First-principles data

With HSE06-D3(BJ)//r2SCAN+rVV10, we obtain for the etch step (*NH)(*O)2SiF + HF(g) + NH3(g) → (*O)2SiF2···*NH2 + NH3(g) (HF adding across the Si-N back bond, with NH3 as the proton's relay; NH in place of one of the site's O neighbours) on α-cristobalite SiO2(101) with 4.9 Q3 silanols per nm² (1.63 nm² supercell) (remark: not checked against measurements; a proton is already shared or passed in the adsorbed state) a coadsorption energy of the two molecules before reaction (negative = bound) of -1.49 eV.

With DD-PBE0 on HSE06 geometries, we obtain for manganese on the gallium site complexed with an interstitial lithium atom (Mn_Ga–Li_i) in wurtzite GaN (P6_3mc, no. 186) (charge +1, spin 2, about C1 symmetry, nucleus: Mn with 4 N at 1.91 to 2.13 Å and 1 Li at 2.35 Å, part of the defect and with the most spin) (remark: transition-metal guests' couplings missed their lab check; the orbital term is left out, and may be large) an isotropic part of the manganese-55 hyperfine interaction of -80.3 MHz and an axial hyperfine constant b(⁵⁵Mn) (A∥ = A_iso + 2b) of 19.9 MHz.

Calculations on interstitial H in amorphous In-Sn oxide (In:Sn = 1:1) (charge -1, as a hydroxyl whose O is bonded to Sn at 2.07 Å, In at 2.27 Å, with the next O 1.59 Å from H) with DFT (r2SCAN) (remark: a learned potential made the glass; this method's wavenumbers just missed their lab check) yield an O-H stretching mode frequency (harmonic) of 2895 cm-1, a bond length d(O-H) of 1.006 Å and a net atomic charge of H from Bader analysis of 0.62 e.

Calculations on an interstitial copper atom (Cu_i) in rock-salt PbSe with DD-RSH-CAM (remark: a lower state may be missing; this method missed its lab check) yield a q_max (stable charge states) of 1 e and a lowest stable charge state of 0.00 e.

Calculations on an ordered monolayer of the phosphonic acid C6H2F5O3P (R-PO(OH)2 → RPO3H* + ½ H2, R = pentafluorophenyl) on pristine Ta(110) (surface density 4.35 molecules per nm², 2 in each cell) with BEEF-vdW on rev-vdW-DF2 geometries (remark: this kind of calculation missed its lab check; such changes were mostly too negative) yield a work function shift ΔΦ on coating of -1.01 eV.

With r2SCAN+rVV10, we obtain for an N atom (in C6H19HfN3; bonded to 2 C and Hf, and to Hf of the surface) of reacted Hf(NMe2)4 (split into C6H19HfN3 (with H from the slab, on Hf and O) and C2H7N (with H from the slab, with no bond to the surface)) on hydroxylated monoclinic HfO2(-111), with 2.3 terminal OH, 2.3 bridging OH and 2.3 H2O per nm² (coverage 0.76 per nm²) (remark: other products may be lower) a minimum N–C bond length of 1.46 Å, a longest N–C bond of 1.47 Å, a d(N–Hf) of 2.21 Å, an adsorbate–substrate bond distance d(N–Hf) of 2.38 Å and a z − z(top heavy atom of the adsorbate-free surface) of 0.4 Å.

Calculations on the reaction SiH3Cl* → SiH3* + Cl* on Si-terminated NbSi2(10-12) precovered with 13.7 Si per nm² (1.53 nm² cell) with rev-vdW-DF2 (remark: not checked against measurements; the surface itself rearranges; the layer has a lower arrangement that the search missed) yield a reaction energy with each species adsorbed separately of -0.93 eV.

Calculations on a surface Mo atom (bonded to 10 Mo, and to Al of the adsorbate; level with the adsorbate-free surface's top heavy atom; one of 2 alike) beside reacted AlMeCl2 (split into CH3Al (on Mo) and 2 × Cl (on Mo)) on pristine Mo(110) (surface concentration Γ = 0.89 nm⁻²) with PBEsol ΔSCF on r2SCAN+rVV10 geometries (remark: its lab check passed, but had no case like this; other products may be lower) yield an EB(Mo 3d5/2) (EF = 0, calibrated to one experimental line) of 227.55 eV and a Mo 3d5/2 binding energy shift relative to the substrate peak of -0.35 eV.

Calculations on an O vacancy with added N near the interface of Al2O3 on cation-terminated In0.5Ga0.5As(001) (0.1 Å into the In0.5Ga0.5As from interface 1, the upper cation-terminated (001) face of In0.5Ga0.5As against Al2O3) with HISS (remark: one site in one model; includes a wider rearrangement of the stack; the same calculation in HSE06 missed its lab check) yield a +1/-1 trap level above the In0.5Ga0.5As valence band edge of 0.51 eV.

Calculations on anatase TiO2 with 1 Bi for Ti and 1 Ta for Ti in 16 formula units (lowest arrangement found, stress-free, space group P1, the ideal anatase cell's axes a ≤ b) with DFT (LDA) (remark: not checked against measurements) yield a unit-cell edge length a of 3.750 Å, a lattice constant b of 3.772 Å, a c-axis lattice constant of 9.841 Å, a V/Z of 34.81 Å3 and a maximum angular distortion of the unit cell from 90° of 0.2 °.

Calculations on magnesium on the aluminum site complexed with silicon on the aluminum site (MgAl–SiAl) in 2H-AlN (charge +1, spin 1/2, about C1 symmetry, nucleus: Al with 4 N at 1.87 to 1.91 Å, 1.91 Å from the atom with the most spin) with r2SCAN on HSE06 geometries yield an aluminum-27 nuclear quadrupole coupling eQV_zz/h of 5.12 MHz and a net unpaired spin inside the atomic Voronoi polyhedron of -0.004 electrons.

Calculations on Hf0.5Zr0.5O2 (monoclinic, P21/c) with an S anion-site fraction of 1.56% (fully relaxed, single Hf16Zr16O63S SQS) with r2SCAN+rVV10 yield a mean Bader net atomic charge on hafnium of 2.71 e, a mean Bader net atomic charge on zirconium of 2.68 e, a mean Bader net atomic charge on oxygen of -1.35 e and a mean Bader net atomic charge on sulfur of -1.16 e.

Calculations on the elementary step SiH3Cl* → SiH2Cl* + H* on the Si termination of tetragonal MoSi2(112) at 5.6 nm⁻² I precoverage (supercell area of 1.24 nm²) with r2SCAN+rVV10//rev-vdW-DF2 (remark: not checked against measurements; the surface itself rearranges; the layer rearranges into a higher form than its reference, and a lower one may exist; an adsorbed state may be short-lived; the search may have missed a lower arrangement of the layer) yield a reaction energy with each species adsorbed separately of -0.07 eV.

With PW6B95-D3(BJ)//ωB97X-D3(BJ), we obtain for BBr3 + H2O2 → BBr2OOH + HBr (gas-phase protonolysis) a 298 K reaction enthalpy of -59.8 kJ/mol.

With rev-vdW-DF2//r2SCAN+rVV10, we obtain for the reaction 1/2 H2(g) → H(surface) on H adsorbed on clean Au(100), coverage 5.9 nm⁻² (1.34 nm² supercell) (remark: r2SCAN+rVV10 missed its lab check) an avg. reaction energy, zero to current coverage of 0.07 eV and an average reaction energy from 3.0 per nm² to this coverage of 0.07 eV.

Calculations on the reaction O-H* + AlMe3 → O-AlMe2* + CH4 (first ligand exchange) on TiN(111), with a full layer of O in the places of the next N, and H on one O in three (0.93 nm² supercell) with RPBE//r2SCAN+rVV10 (remark: r2SCAN+rVV10 missed its lab check on barriers) yield an activation barrier relative to the adsorbed state of 0.23 eV, a saddle-point energy relative to the separated reactants of -0.14 eV and an activation energy of the reverse reaction starting from the adsorbed products of 0.94 eV.

With hybrid DFT (HSE06), we obtain for Ca on Zr's site next to Cl on O's site in monoclinic ZrO2 (P21/c) (charge -2, spin 1/2, on the O site with 3 Zr at a mean 2.09 Å, about C1 symmetry, nucleus: O with 4 Zr at 2.12 to 2.37 Å, 2.13 Å from the atom with the most spin) a smallest-magnitude principal value of the ¹⁷O hyperfine tensor of 6.71 MHz, a principal component of A(¹⁷O) with the second-largest magnitude of -9.81 MHz, an oxygen-17 hyperfine interaction tensor eigenvalue farthest from zero of 9.86 MHz and a core contribution to the ¹⁷O Fermi contact term of 2.27 MHz.

With DFT (r2SCAN), we obtain for Ta substituting for Al at the coincidence interface of NiAl(110) with O-terminated α-quartz SiO2(0001) (substituting on the most open Al site, one solute atom per 1.74 nm², matched at 15:8 surface cells, rotated by 30°, SiO2 strained by 2.9% and 0.8%) (remark: not checked against measurements; an idealized interface, with no sites tried inside the SiO2; the partner has distorted) an E_seg vs. substitutional solute in bulk NiAl (E_seg < 0: segregation favored) of -0.30 eV.

Calculations on a Zn atom (bonded to 4 O at 1.91 to 2.10 Å) in amorphous In-Zn-O with In:Zn = 1:3 (melt-quench model no. 7, without defects) with LAK on r2SCAN geometries (remark: such values missed their lab check; a learned potential made the glass) yield a ⁶⁷Zn quadrupole coupling constant (C_Q) of -23.0 MHz.

With DFT (r2SCAN), we obtain for w-ZnO with 4.17% Ce and 4.17% compensating vacancies on the cation sublattice (fully relaxed, single Zn44Ce2O48 SQS, single domain) (remark: not checked against measurements) an elastic constant C11 of 191 GPa, an elastic constant C12 of 113 GPa, an elastic constant C13 of 102 GPa, an elastic constant C33 of 211 GPa and an elastic constant C44 of 37 GPa.

With DFT (r2SCAN), we obtain for an O atom (bonded to 1 Ga and 2 Zn; 2.86 Å from the defect) at an O vacancy (charge 0; the missing O was bonded to 1 Ga and 3 Zn; nearest metals Ga at 1.4 Å, Zn at 1.6 Å, Zn at 2.2 Å, Zn at 2.3 Å and Zn at 3.2 Å) in amorphous Ga-Zn-O with Ga:Zn = 1:2 (remark: such values missed their lab check; a learned potential made the glass) a ¹⁷O quadrupolar coupling constant C_Q of 3.23 MHz and an asymmetry parameter η of the electric field gradient tensor of 0.41.

With r2SCAN+rVV10, we obtain for free-standing monolayer 1H-MoS2 at 6% biaxial tension with two S vacancies, one in each face and as close as possible, plus one adsorbed Li atom (remark: not checked against measurements) an Eb for penetration through the sheet, from the landing site of 1.17 eV.

Calculations on the band of the antisymmetric N-H stretch of NH2 bonded to Si (the lower in wavenumber of 2 such; one mode per cell) at the reacting site after the step N-H* + SiMe3(NMe2) → N-SiMe3* + HNMe2 on amorphous Si3N4 surface terminated with 4.3 NH2 and 4.3 NH groups per nm² (1.2 nm² surface cell) with DFT-PBEsol (remark: not checked against measurements; one small patch, and a learned potential made the glass; the product may have lower forms) yield an IR band intensity per simulation cell (electric field along the surface normal) of 0.2 km/mol.

Calculations on magnesium on the silicon site complexed with scandium on the silicon site (MgSi–ScSi) in 4H-CSi (4H polytype, charge -1, Cs symmetry, local vibrational mode: the 3rd highest of 3, mostly of atoms other than the defect's Mg, in a phonon gap) with HSE06 at r2SCAN's lattice (remark: its lab check passed, but had no case like this; the ground state's spin is unsure) yield a harm. freq. of 653 cm-1.

With r2SCAN+rVV10, we obtain for the etch step (*Ge)(*GeH)2GeF + HF(g) → (*GeH)2GeF2 + *GeH (HF breaking the Ge-Ge back bond) on Ge(110), with one H on each top Ge atom (1.36 nm² cell) (remark: this method missed its lab check on barriers) an activation barrier relative to the adsorbed reactants of 1.77 eV, a relative TS energy (separated reactants = 0) of 1.33 eV and a backward activation energy Ea,b of 1.39 eV.

With HSE06 ΔSCF on r2SCAN+rVV10 geometries, we obtain for a C atom (in C2H6Al; bonded to 3 H and Al; one of 2 alike) of the adsorbed product of the step Si-H* + AlMe3 → Si-AlMe2* + CH4 on H-terminated Si0.5Ge0.5(100)-(2×1) (one H per dimer atom) (surface concentration Γ = 0.82 nm⁻²) (remark: not checked against measurements; one random arrangement of the alloy; the product may have lower forms) a C 1s core-level shift with respect to C bound to 3 H and Al in gaseous TMA of -0.96 eV.

With hybrid DFT (HSE06), we obtain for a Si vacancy near the 4H-SiC/nitrided SiO2 interface, polar faces (3.2 Å into the 4H-SiC from interface 1, the Si face, (0001), of 4H-SiC against nitrided SiO2, at a site bonded to 4 C) (remark: one site in one model; the defect moves or rebonds away from this site; a broken-symmetry spin state; this method missed its lab check) a defect level (0/-2) above EV of 4H-SiC of 2.16 eV, a depth of the 0/-2 charge transition level below the conduction band edge of 4H-SiC of 0.98 eV, an Et − Ev (0/-2), a-SiO2 of 4.68 eV and a thermodynamic transition level (0/-2), energy below the conduction band minimum of amorphous SiO2 of 2.79 eV.

With HSE06-D3(BJ)//r2SCAN+rVV10, we obtain for the reaction P (adatom) + Si (top layer) → P (top layer) + Si (adatom) (an adatom's exchange into the top layer) on Si0.5Ge0.5 (001) 2x1, clean, fully strained to Si, in-plane strain −2.0% (2.36 nm² supercell) (remark: not checked against measurements; one random arrangement of the alloy) a ΔE‡ (largest minimum-to-saddle-point energy rise) of 1.15 eV and a backward barrier, largest climb from a minimum to a saddle of 0.88 eV.

Calculations on the surface reaction SiH2Cl2_ads → SiH2Cl_ads + Cl_ads on CoSi2(110), Co/Si termination with rev-vdW-DF2 (remark: not checked against measurements) yield a reaction energy with each species adsorbed separately of -0.94 eV.

With rev-vdW-DF2, we obtain for Sb_4 cluster on the bare buckled-dimer Si(100) surface in its p(2×2) cell (before reaction with the surface) (remark: the same calculation in r2SCAN+rVV10 missed its lab check) a ΔE(upright or heaped − flat-lying) of 0.55 eV.

With r2SCAN ΔSCF on r2SCAN+rVV10 geometries, we obtain for a Br atom (in Br2Si; bonded to Si, and to Ti of the surface; one of 2 alike) of reacted SiBr4 (split into Br2Si (on Si and Ti) and 2 × Br (on Ti)) on clean C54 TiSi2(001) surface (surface concentration Γ = 0.64 nm⁻²) (remark: its lab check passed, but had no case like this; the thin slab distorts; the surface is metastable, as it has a lower form; other products may be lower) an EB(Br 3d5/2) (EF = 0, calibrated to one experimental line) of 69.52 eV.

Calculations on the reaction Ni(CH2CHCH2)(Cp)* → Ni(CH2CCH2)(Cp)* + H* on Si-terminated NiSi2(111) precovered with 5.2 H per nm² (supercell area of 1.15 nm²) with harmonic transition-state theory on r2SCAN+rVV10//rev-vdW-DF2 (remark: the same calculation in rev-vdW-DF2 missed its lab check on clean surfaces' barriers; the saddle is mainly another motion than the bond's breaking; may be too fast, as any rise to the separated fragments isn't counted) yield a log10 kf(200 °C) in s⁻¹ of -1.6, a log10 kf(300 °C) in s⁻¹ of 1.0, a log10 kf(400 °C) in s⁻¹ of 2.8 and a log10(sr) at 300 °C, with sr the reactive sticking coefficient without blocking by the layer of -2.5.